First-principles data

We ran r2SCAN+rVV10 with HSE06 band edges on the silver thioarsenate (110)/ScAlCO(01-12) interface and found that its valence band offset of Ag<sub>3</sub>AsS<sub>4</sub> with respect to ScAlCO is -1.01 eV and its conduction band offset of Ag<sub>3</sub>AsS<sub>4</sub> with respect to ScAlCO is -0.59 eV.
We ran r2SCAN+rVV10 on the InGaSb<sub>2</sub>(112) [zincblende (110)]/aluminum antimonide (110) interface (remark: not checked against measurements) and found that its valence band offset of InGaSb<sub>2</sub> with respect to AlSb is 0.51 eV and its conduction band offset of InGaSb<sub>2</sub> with respect to AlSb is -0.89 eV.
We ran r2SCAN+rVV10 with HSE06 band edges on the RbHoO<sub>2</sub>(10-14)/Lu<sub>2</sub>WO<sub>6</sub>(001) interface (remark: 4f levels left out) and found that its valence band offset of RbHoO<sub>2</sub> with respect to Lu<sub>2</sub>WO<sub>6</sub> is -0.01 eV and its conduction band offset of RbHoO<sub>2</sub> with respect to Lu<sub>2</sub>WO<sub>6</sub> is 0.31 eV.
When the aluminum fluoride (01-12)/potassium tetrachloropalladate(II) (001) interface is calculated with r2SCAN+rVV10 with HSE06 band edges, the valence band offset of AlF<sub>3</sub> with respect to K<sub>2</sub>PdCl<sub>4</sub> is -8.29 eV and the conduction band offset of AlF<sub>3</sub> with respect to K<sub>2</sub>PdCl<sub>4</sub> is -0.59 eV.
When the tungsten disulfide (0001)/Mg<sub>2</sub>NF(101) interface is calculated with r2SCAN+rVV10 with HSE06 band edges, the valence band offset of WS<sub>2</sub> with respect to Mg<sub>2</sub>NF is -0.38 eV and the conduction band offset of WS<sub>2</sub> with respect to Mg<sub>2</sub>NF is -2.55 eV.
We ran r2SCAN+rVV10 with HSE06 band edges on the CdZnTe<sub>2</sub>(100) [zincblende (110)]/ErNiSb(110) interface (remark: 4f levels left out) and found that its valence band offset of CdZnTe<sub>2</sub> with respect to ErNiSb is -1.23 eV and its conduction band offset of CdZnTe<sub>2</sub> with respect to ErNiSb is -0.10 eV.
We ran r2SCAN+rVV10 with HSE06 band edges on the monoclinic HZO(102) [ferroelectric hafnia (210)]/ruthenium diphosphide (010) interface and found that its valence band offset of HfZrO<sub>4</sub> with respect to RuP<sub>2</sub> is -1.86 eV and its conduction band offset of HfZrO<sub>4</sub> with respect to RuP<sub>2</sub> is 2.81 eV.
We ran r2SCAN+rVV10 with HSE06 band edges on the hafnium germanate (112)/Hf<sub>2</sub>N<sub>2</sub>S(0001) interface and found that its valence band offset of HfGeO<sub>4</sub> with respect to Hf<sub>2</sub>N<sub>2</sub>S is -1.97 eV and its conduction band offset of HfGeO<sub>4</sub> with respect to Hf<sub>2</sub>N<sub>2</sub>S is 2.52 eV.
We ran r2SCAN+rVV10 with HSE06 band edges on the potassium zinc fluoride (110)/rhodium(III) sulfide (100) interface and found that its valence band offset of KZnF<sub>3</sub> with respect to Rh<sub>2</sub>S<sub>3</sub> is -3.67 eV and its conduction band offset of KZnF<sub>3</sub> with respect to Rh<sub>2</sub>S<sub>3</sub> is 1.56 eV.
We ran r2SCAN+rVV10 with HSE06 band edges on the YCuS<sub>2</sub>(100)/chromium nitride (100) interface and found that its valence band offset of YCuS<sub>2</sub> with respect to CrN is -0.30 eV and its conduction band offset of YCuS<sub>2</sub> with respect to CrN is 0.73 eV.
We ran r2SCAN+rVV10 with HSE06 band edges on the disilicon dinitride oxide (110)/polar orthorhombic zirconia(100) interface and found that its valence band offset of Si<sub>2</sub>N<sub>2</sub>O with respect to ZrO<sub>2</sub> is 1.38 eV and its conduction band offset of Si<sub>2</sub>N<sub>2</sub>O with respect to ZrO<sub>2</sub> is 2.53 eV.
When the zinc indium selenide (100)/magnesium germanium arsenide (100) interface is calculated with r2SCAN+rVV10 with HSE06 band edges, the valence band offset of ZnIn<sub>2</sub>Se<sub>4</sub> with respect to MgGeAs<sub>2</sub> is -0.56 eV and the conduction band offset of ZnIn<sub>2</sub>Se<sub>4</sub> with respect to MgGeAs<sub>2</sub> is -0.26 eV.